Calculated properties

r2SCAN with half a core hole gives an O atom (neighbours Zn at 2.09 Å (which has 4 O), In at 2.11 Å (5 O), In at 2.19 Å (6 O), In at 2.22 Å (5 O); 2.65 Å from the defect) at an O vacancy (charge 0; the missing O was bonded to 2 In and 1 Ga; nearest metals Ga at 1.7 Å, In at 2.0 Å, In at 2.5 Å, Zn at 2.9 Å and In at 3.0 Å) in InGaZnO4 (amorphous, quench rate = 270 K/ps) (1 eV broadening, energy scale calibrated to ZnO's measured peak) (remark: such values missed their lab check; a learned potential made the glass) an oxygen K-edge XAS onset (0.25 Mb cross-section threshold) of 530.98 eV, a centroid energy of the O K-edge absorption spectrum between 528 and 548 eV of 538.15 eV, an O K-edge XAS peak position (1st of 3 peaks) of 533.7 eV, a photon energy of O K-edge absorption peak 2 of 3 of 535.5 eV and an energy of the 3rd of 3 peaks in the O K-edge XAS spectrum of 539.8 eV.
LAK with a full core hole on r2SCAN geometries gives an O atom (of a hydroxyl; neighbours In at 2.25 Å (which has 5 O), In at 2.29 Å (6 O), In at 2.32 Å (6 O); H at 0.971 Å; 0.97 Å from the defect) at interstitial H (charge +1; as a hydroxyl; nearest metals Zn at 2.4 Å, In at 2.6 Å, Zn at 2.8 Å, In at 2.9 Å and In at 2.9 Å) in amorphous ternary oxide containing indium and zinc in a mole ratio of 2 to 1 (1 eV broadening, energy scale calibrated to ZnO's measured peak) (remark: such values missed their lab check; a learned potential made the glass) an oxygen K-edge XAS onset (0.25 Mb cross-section threshold) of 533.42 eV, a centroid energy of the O K-edge absorption spectrum between 528 and 548 eV of 539.15 eV, an O K-edge XAS peak position (1st of 3 peaks) of 535.2 eV, a photon energy of O K-edge absorption peak 2 of 3 of 538.2 eV and an energy of the 3rd of 3 peaks in the O K-edge XAS spectrum of 544.1 eV.
LAK with a full core hole on r2SCAN geometries predicts that an O atom (neighbours Zn at 1.87 Å (which has 4 O), Zn at 1.99 Å (4 O), Zn at 2.00 Å (4 O), Zn at 2.28 Å (5 O)) in amorphous ternary oxide containing gallium and zinc in a mole ratio of 1 to 1 (defect-free, quenched sample 4, 1 eV broadening, energy scale calibrated to ZnO's measured peak) (remark: such values missed their lab check; a learned potential made the glass) has an oxygen K-edge XAS onset (0.25 Mb cross-section threshold) of 531.59 eV, a centroid energy of the O K-edge absorption spectrum between 528 and 548 eV of 538.17 eV, an O K-edge XAS peak position (1st of 2 peaks) of 533.6 eV and a photon energy of O K-edge absorption peak 2 of 2 of 535.8 eV.
r2SCAN with half a core hole predicts that an O atom (neighbours Ga at 1.94 Å (which has 3 O), Zn at 2.01 Å (4 O), Ga at 2.03 Å (4 O), Ga at 2.05 Å (5 O); 2.3 Å from the defect) at an O vacancy (charge 0; the missing O was bonded to 3 Ga; nearest metals Ga at 1.5 Å, Ga at 1.6 Å, Ga at 2.1 Å, Ga at 3.6 Å and Ga at 3.7 Å) in amorphous ternary oxide containing gallium and zinc in a mole ratio of 5 to 1 (1 eV broadening, energy scale calibrated to ZnO's measured peak) (remark: such values missed their lab check; a learned potential made the glass) has an oxygen K-edge XAS onset (0.25 Mb cross-section threshold) of 532.08 eV, a centroid energy of the O K-edge absorption spectrum between 528 and 548 eV of 539.19 eV, an O K-edge XAS peak position (1st of 4 peaks) of 535.2 eV, a photon energy of O K-edge absorption peak 2 of 4 of 537.0 eV, an energy of the 3rd of 4 peaks in the O K-edge XAS spectrum of 539.6 eV and a location of the 4th of 4 maxima in the O K-edge absorption cross-section of 542.1 eV.
r2SCAN with half a core hole predicts that an O atom (neighbours Zn at 1.96 Å (which has 4 O), Zn at 1.98 Å (4 O), Zn at 2.03 Å (5 O), In at 2.14 Å (5 O)) in amorphous In-Ga-Zn oxide (In:Ga:Zn = 5:1:6) (defect-free, quenched sample 7, 1 eV broadening, energy scale calibrated to ZnO's measured peak) (remark: such values missed their lab check; a learned potential made the glass) has an oxygen K-edge XAS onset (0.25 Mb cross-section threshold) of 532.08 eV, a centroid energy of the O K-edge absorption spectrum between 528 and 548 eV of 538.85 eV, an O K-edge XAS peak position (1st of 2 peaks) of 534.5 eV and a photon energy of O K-edge absorption peak 2 of 2 of 546.6 eV.
r2SCAN with half a core hole gives an O atom (neighbours Ga at 1.85 Å (which has 4 O), In at 2.08 Å (5 O), In at 2.31 Å (5 O); 2.19 Å from the defect) at an O vacancy (charge +2; the missing O was bonded to 2 In and 2 Ga; nearest metals In at 2.1 Å, Ga at 2.2 Å, In at 2.2 Å, Ga at 2.5 Å and Ga at 3.7 Å) in amorphous ternary oxide containing indium and gallium in a mole ratio of 2 to 1 (1 eV broadening, energy scale calibrated to ZnO's measured peak) (remark: such values missed their lab check; a learned potential made the glass) an oxygen K-edge XAS onset (0.25 Mb cross-section threshold) of 530.87 eV, a centroid energy of the O K-edge absorption spectrum between 528 and 548 eV of 538.37 eV, an O K-edge XAS peak position (1st of 3 peaks) of 534.4 eV, a photon energy of O K-edge absorption peak 2 of 3 of 537.9 eV and an energy of the 3rd of 3 peaks in the O K-edge XAS spectrum of 543.6 eV.
LAK with a full core hole on r2SCAN geometries predicts that an O atom (of a hydroxyl; neighbours Zn at 1.95 Å (which has 4 O), Zn at 2.07 Å (4 O), Zn at 2.17 Å (4 O); H at 1.011 Å; 1.01 Å from the defect) at interstitial H (charge +1; as a hydroxyl; nearest metals Zn at 2.3 Å, Zn at 2.4 Å, Zn at 2.8 Å, Zn at 2.8 Å and Zn at 2.8 Å) in amorphous ternary oxide containing indium and zinc in a mole ratio of 1 to 5 (1 eV broadening, energy scale calibrated to ZnO's measured peak) (remark: such values missed their lab check; a learned potential made the glass) has an oxygen K-edge XAS onset (0.25 Mb cross-section threshold) of 533.38 eV, a centroid energy of the O K-edge absorption spectrum between 528 and 548 eV of 539.56 eV, an O K-edge XAS peak position (1st of 2 peaks) of 535.3 eV and a photon energy of O K-edge absorption peak 2 of 2 of 539.3 eV.
r2SCAN with a full core hole predicts that an O atom (neighbours Ga at 1.86 Å (which has 5 O), Zn at 2.01 Å (4 O), In at 2.08 Å (5 O)) in amorphous mixed oxide of indium, gallium and zinc in the atomic proportions 2:1:2 (defect-free, quenched sample 5, 1 eV broadening, energy scale calibrated to ZnO's measured peak) (remark: such values missed their lab check; a learned potential made the glass) has an oxygen K-edge XAS onset (0.25 Mb cross-section threshold) of 531.75 eV, a centroid energy of the O K-edge absorption spectrum between 528 and 548 eV of 538.40 eV, an O K-edge XAS peak position (1st of 3 peaks) of 533.8 eV, a photon energy of O K-edge absorption peak 2 of 3 of 536.3 eV and an energy of the 3rd of 3 peaks in the O K-edge XAS spectrum of 543.2 eV.
LAK with a full core hole on r2SCAN geometries predicts that an O atom (neighbours Ga at 1.82 Å (which has 4 O), Ga at 1.97 Å (4 O), In at 2.10 Å (5 O); 2.28 Å from the defect) at an O vacancy (charge +2; the missing O was bonded to 1 In and 2 Ga; nearest metals Ga at 2.2 Å, In at 2.3 Å, Ga at 2.7 Å, Ga at 2.9 Å and Ga at 3.3 Å) in amorphous ternary oxide containing indium and gallium in a mole ratio of 1 to 5 (1 eV broadening, energy scale calibrated to ZnO's measured peak) (remark: such values missed their lab check; a learned potential made the glass) has an oxygen K-edge XAS onset (0.25 Mb cross-section threshold) of 531.44 eV, a centroid energy of the O K-edge absorption spectrum between 528 and 548 eV of 538.44 eV, an O K-edge XAS peak position (1st of 3 peaks) of 531.5 eV, a photon energy of O K-edge absorption peak 2 of 3 of 533.9 eV and an energy of the 3rd of 3 peaks in the O K-edge XAS spectrum of 537.7 eV.
LAK with a full core hole on r2SCAN geometries predicts that an O atom (of a hydroxyl; neighbours Ga at 1.92 Å (which has 4 O), Ga at 1.98 Å (4 O); H at 0.977 Å; 0.98 Å from the defect) at interstitial H (charge +1; as a hydroxyl; nearest metals Ga at 2.4 Å, Ga at 2.5 Å, Ga at 2.5 Å, Ga at 2.6 Å and In at 3.2 Å) in amorphous ternary oxide containing indium and gallium in a mole ratio of 1 to 1 (1 eV broadening, energy scale calibrated to ZnO's measured peak) (remark: such values missed their lab check; a learned potential made the glass) has an oxygen K-edge XAS onset (0.25 Mb cross-section threshold) of 534.18 eV, a centroid energy of the O K-edge absorption spectrum between 528 and 548 eV of 539.43 eV, an O K-edge XAS peak position (1st of 2 peaks) of 537.3 eV and a photon energy of O K-edge absorption peak 2 of 2 of 539.9 eV.
r2SCAN with a full core hole predicts that an O atom (neighbours Ga at 1.83 Å (which has 4 O), Ga at 1.86 Å (4 O), Ga at 1.92 Å (5 O)) in amorphous mixed oxide of indium, gallium and zinc in the atomic proportions 2:3:1 (defect-free, quenched sample 8, 1 eV broadening, energy scale calibrated to ZnO's measured peak) (remark: such values missed their lab check; a learned potential made the glass) has an oxygen K-edge XAS onset (0.25 Mb cross-section threshold) of 533.09 eV, a centroid energy of the O K-edge absorption spectrum between 528 and 548 eV of 538.99 eV, an O K-edge XAS peak position (1st of 2 peaks) of 537.8 eV and a photon energy of O K-edge absorption peak 2 of 2 of 542.8 eV.
r2SCAN with a full core hole gives an O atom (neighbours Ga at 1.81 Å (which has 4 O), Zn at 1.95 Å (4 O), Zn at 1.95 Å (4 O)) in amorphous In-Ga-Zn oxide (In:Ga:Zn = 1:1:4) (defect-free, quenched sample 5, 1 eV broadening, energy scale calibrated to ZnO's measured peak) (remark: such values missed their lab check; a learned potential made the glass) an oxygen K-edge XAS onset (0.25 Mb cross-section threshold) of 532.05 eV, a centroid energy of the O K-edge absorption spectrum between 528 and 548 eV of 538.48 eV, an O K-edge XAS peak position (1st of 3 peaks) of 535.4 eV, a photon energy of O K-edge absorption peak 2 of 3 of 539.8 eV and an energy of the 3rd of 3 peaks in the O K-edge XAS spectrum of 542.4 eV.
r2SCAN with a full core hole gives an O atom (neighbours Ga at 1.89 Å (which has 4 O), In at 2.06 Å (5 O), In at 2.16 Å (6 O)) in amorphous In-Ga-Zn oxide (In:Ga:Zn = 3:2:1) (defect-free, quenched sample 8, 1 eV broadening, energy scale calibrated to ZnO's measured peak) (remark: such values missed their lab check; a learned potential made the glass) an oxygen K-edge XAS onset (0.25 Mb cross-section threshold) of 531.78 eV, a centroid energy of the O K-edge absorption spectrum between 528 and 548 eV of 538.31 eV, an O K-edge XAS peak position (1st of 3 peaks) of 533.2 eV, a photon energy of O K-edge absorption peak 2 of 3 of 534.4 eV and an energy of the 3rd of 3 peaks in the O K-edge XAS spectrum of 537.6 eV.
r2SCAN with half a core hole predicts that the O atom (of those within 4 Å) whose 1s level changes most at an O vacancy (charge +2) in amorphous In-Zn oxide (In:Zn = 1:3) (remark: such values missed their lab check; a learned potential made the glass; some sites include a lasting rearrangement of the glass) has a mean O K-edge absorption onset over the 8 sites bonded to 4 Zn (cross-section threshold 0.25 Mb, 1 eV broadening, calibrated to the measured ZnO peak) of 531.39 eV, a center of gravity of the O K-edge absorption from 528 to 548 eV (mean of 34 sites, 1 eV broadening, energy scale calibrated to the measured ZnO peak) of 538.57 eV, a min E_centroid across 34 sites for O K-edge XAS (528–548 eV, 1 eV broadening, calibrated on the measured ZnO peak) of 537.48 eV, a normalized first moment of the O K-edge XAS over 528–548 eV (1 eV broadening, energy axis aligned to the experimental ZnO peak, highest of 34 sites) of 539.25 eV, a 1σ spread of the O K-edge absorption centroid over 34 sites of 0.36 eV and an E_centroid (O K-edge XAS, 528–548 eV, 1 eV broadening, calibrated to expt. ZnO peak, avg. of the 8 sites bonded to 2 In + 2 Zn) of 538.33 eV.
r2SCAN with a full core hole predicts that an O atom (neighbours Ga at 1.84 Å (which has 4 O), Ga at 1.86 Å (4 O), Ga at 1.98 Å (3 O); 2.16 Å from the defect) at an O vacancy (charge 0; the missing O was bonded to 3 Ga; nearest metals Ga at 1.4 Å, Ga at 1.6 Å, Ga at 2.3 Å, Ga at 3.1 Å and Ga at 3.6 Å) in am-Ga2O3 (1 eV broadening, energy scale calibrated to ZnO's measured peak) (remark: such values missed their lab check; a learned potential made the glass) has an oxygen K-edge XAS onset (0.25 Mb cross-section threshold) of 532.61 eV, a centroid energy of the O K-edge absorption spectrum between 528 and 548 eV of 538.79 eV, an O K-edge XAS peak position (1st of 3 peaks) of 534.5 eV, a photon energy of O K-edge absorption peak 2 of 3 of 538.1 eV and an energy of the 3rd of 3 peaks in the O K-edge XAS spectrum of 542.7 eV.
LAK with a full core hole on r2SCAN geometries predicts that an O atom (neighbours Ga at 1.97 Å (which has 5 O), Zn at 1.97 Å (4 O), Zn at 1.99 Å (4 O), Zn at 2.08 Å (5 O)) in amorphous ternary oxide containing gallium and zinc in a mole ratio of 1 to 2 (defect-free, quenched sample 3, 1 eV broadening, energy scale calibrated to ZnO's measured peak) (remark: such values missed their lab check; a learned potential made the glass) has an oxygen K-edge XAS onset (0.25 Mb cross-section threshold) of 532.31 eV, a centroid energy of the O K-edge absorption spectrum between 528 and 548 eV of 538.61 eV, an O K-edge XAS peak position (1st of 2 peaks) of 535.0 eV and a photon energy of O K-edge absorption peak 2 of 2 of 544.5 eV.
LAK with a full core hole on r2SCAN geometries predicts that an O atom (neighbours In at 2.05 Å (which has 4 O), In at 2.07 Å (5 O), In at 2.12 Å (5 O); 2.22 Å from the defect) at an O vacancy (charge +2; the missing O was bonded to 2 In and 2 Ga; nearest metals In at 2.2 Å, In at 2.5 Å, Ga at 2.5 Å, Ga at 2.6 Å and In at 3.0 Å) in amorphous mixed oxide of indium, gallium and zinc in the atomic proportions 2:1:1 (1 eV broadening, energy scale calibrated to ZnO's measured peak) (remark: such values missed their lab check; a learned potential made the glass; includes a lasting rearrangement of the glass) has an oxygen K-edge XAS onset (0.25 Mb cross-section threshold) of 531.38 eV, a centroid energy of the O K-edge absorption spectrum between 528 and 548 eV of 538.48 eV, an O K-edge XAS peak position (1st of 3 peaks) of 532.8 eV, a photon energy of O K-edge absorption peak 2 of 3 of 538.5 eV and an energy of the 3rd of 3 peaks in the O K-edge XAS spectrum of 546.3 eV.
r2SCAN with half a core hole gives an O atom (neighbours In at 2.10 Å (which has 5 O), In at 2.18 Å (5 O), In at 2.33 Å (6 O)) in amorphous ternary oxide containing indium and zinc in a mole ratio of 5 to 1 (defect-free, quenched sample 1, rearranged to a lower form, 1 eV broadening, energy scale calibrated to ZnO's measured peak) (remark: such values missed their lab check; a learned potential made the glass) an oxygen K-edge XAS onset (0.25 Mb cross-section threshold) of 530.67 eV, a centroid energy of the O K-edge absorption spectrum between 528 and 548 eV of 537.87 eV, an O K-edge XAS peak position (1st of 3 peaks) of 532.7 eV, a photon energy of O K-edge absorption peak 2 of 3 of 537.3 eV and an energy of the 3rd of 3 peaks in the O K-edge XAS spectrum of 545.8 eV.
r2SCAN with half a core hole predicts that an O atom (neighbours In at 2.10 Å (which has 6 O), In at 2.11 Å (6 O), In at 2.23 Å (6 O), In at 2.32 Å (6 O)) in amorphous In2O3 (defect-free, quenched sample 5, 1 eV broadening, energy scale calibrated to ZnO's measured peak) (remark: such values missed their lab check; a learned potential made the glass) has an oxygen K-edge XAS onset (0.25 Mb cross-section threshold) of 531.26 eV, a centroid energy of the O K-edge absorption spectrum between 528 and 548 eV of 538.50 eV, an O K-edge XAS peak position (1st of 2 peaks) of 533.5 eV and a photon energy of O K-edge absorption peak 2 of 2 of 539.0 eV.
r2SCAN with a full core hole gives an O atom (neighbours Ga at 1.82 Å (which has 4 O), Ga at 1.84 Å (4 O), Ga at 2.11 Å (5 O)) in amorphous mixed oxide of indium, gallium and zinc in the atomic proportions 1:4:1 (defect-free, quenched sample 2, 1 eV broadening, energy scale calibrated to ZnO's measured peak) (remark: such values missed their lab check; a learned potential made the glass) an oxygen K-edge XAS onset (0.25 Mb cross-section threshold) of 532.35 eV, a centroid energy of the O K-edge absorption spectrum between 528 and 548 eV of 538.60 eV, an O K-edge XAS peak position (1st of 2 peaks) of 534.2 eV and a photon energy of O K-edge absorption peak 2 of 2 of 538.2 eV.